r2SCAN ΔSCF on r2SCAN+rVV10 geometries predicts that an N atom (in C4H12N2Si; bonded to 2 C and Si) of reacted SiH2(NMe2)2 (split into C4H12N2Si (on Ir and O), H (on O) and H (on Ir)) on O-covered Ir(111) (0.25 ML, fcc sites, 2×2) (coverage 0.98 per nm²) (remark: its lab check passed, but had no case like this; other products may be lower) has a N 1s core-level binding energy relative to E<sub>F</sub> (calibrated against one experimental peak) of 398.22 eV.

HSE06 ΔSCF on r2SCAN+rVV10 geometries predicts that an N atom (in C9H17N2Zr; bonded to 2 C and Zr; one of 2 alike) of reacted ZrCp(NMe2)3 (split into C9H17FN2Zr (with F from the slab, with no bond to the surface) and C2H6N (on Si)) on SiO<sub>2</sub>(101) (α-cristobalite, 4.9 F nm⁻²) (coverage 0.61 per nm²) (remark: its lab check passed, but had no case like this; other products may be lower) has a binding energy E<sub>b</sub> of the nitrogen 1s level with respect to the vacuum level of the surface without adsorbates (calibrated to one measured line) of 403.35 eV.

r2SCAN ΔSCF on r2SCAN+rVV10 geometries gives an N atom (in a molecule with no bond to the surface; bonded to H, N and C) of intact adsorbed benzotriazole on Si(100)-(2×1), with one OH and one H on each dimer, and every OH on the same side of the row (coverage 0.85 per nm²) (remark: its lab check passed, but had no case like this; the surface is metastable, as it has a lower form; less sure, as electrons probably drifted into a level that the hole pulls down) a binding energy E<sub>b</sub> of the nitrogen 1s level with respect to the vacuum level of the surface without adsorbates (calibrated to one measured line) of 406.41 eV.

r2SCAN ΔSCF on r2SCAN+rVV10 geometries gives an N atom (bonded to 2 C and Ta, and to Si of the surface; N-C 1.49 to 1.50 Å, N-Ta 2.25 Å, N-surface Si 1.87 Å) of intact adsorbed Ta(NMe2)5 on bare (0001)-oriented β-Si<sub>3</sub>N<sub>4</sub> surface (coverage 0.67 per nm²) (remark: its lab check passed, but had no case like this; the surface is metastable, as it has a lower form; at best metastable, as a reacted form is lower) a binding energy E<sub>b</sub> of the nitrogen 1s level with respect to the vacuum level of the surface without adsorbates (calibrated to one measured line) of 405.38 eV, a ΔE<sub>B</sub>(N 1s) relative to the substrate line of 2.74 eV, an initial-state contribution to the substrate-referenced nitrogen 1s binding-energy shift of 2.70 eV and a final-state contribution to the N 1s core-level shift relative to the substrate peak of 0.04 eV.

r2SCAN ΔSCF on r2SCAN+rVV10 geometries gives an N atom (bonded to 2 C and Hf, and to Hf of the surface; one of 2 alike) of intact adsorbed Hf(NMe2)4 on non-crystalline HfO<sub>2</sub> carrying 6.7 fluorine atoms per nm² of surface (coverage 0.84 per nm²) (remark: its lab check passed, but had no case like this; one small patch, and a learned potential made the glass; the surface is metastable, as it has a lower form) a binding energy E<sub>b</sub> of the nitrogen 1s level with respect to the vacuum level of the surface without adsorbates (calibrated to one measured line) of 404.10 eV.

HSE06 ΔSCF on r2SCAN+rVV10 geometries predicts that an N atom (in C2H8AlN2; bonded to H, N and Al; accepting 2 H bonds from N, donating an H bond to N) of the adsorbed product of the step N-AlEt2* + N2H4 → N-AlEt(NHNH2)* + C2H6 (earlier: AlEt3 monomer binds at N-H and loses Et as C2H6) on AlN(10-10) fully covered with Al-NH<sub>2</sub> and N-H groups (one NH<sub>2</sub> per top Al, one H per top N) (coverage 1.08 per nm²) (remark: its lab check passed, but had no case like this; the product may have lower forms) has a binding energy E<sub>b</sub> of the nitrogen 1s level with respect to the vacuum level of the surface without adsorbates (calibrated to one measured line) of 402.26 eV and a ΔE<sub>B</sub>(N 1s) relative to the substrate line of 1.32 eV.

PBEsol ΔSCF on r2SCAN+rVV10 geometries gives an N atom (in C4H12N2Zr; bonded to 2 C and Zr, and to Zr of the surface) of the adsorbed product of the step O-H* + O-Zr(NMe2)3* → (O)2Zr(NMe2)2* + HNMe2 (earlier: Zr(NMe2)4 binds at O-H and loses NMe2 as HNMe2) on hydroxylated monoclinic ZrO<sub>2</sub> (-111) facet with 4.5 μ-OH groups per nm² (coverage 0.75 per nm²) (remark: its lab check passed, but had no case like this; the product may have lower forms) a binding energy E<sub>b</sub> of the nitrogen 1s level with respect to the vacuum level of the surface without adsorbates (calibrated to one measured line) of 402.71 eV.

PBEsol ΔSCF on r2SCAN+rVV10 geometries gives an N atom (in C8H24HfN4; bonded to 2 C and Hf; one of 3 alike) of reacted Hf(NMe2)4 (turned into C8H24ClHfN4 (with Cl from the slab, on Ge)) on (2×1)-reconstructed Ge(100) surface with each dimer atom capped by one Cl (coverage 0.78 per nm²) (remark: its lab check passed, but had no case like this; other products may be lower) a binding energy E<sub>b</sub> of the nitrogen 1s level with respect to the vacuum level of the surface without adsorbates (calibrated to one measured line) of 402.93 eV.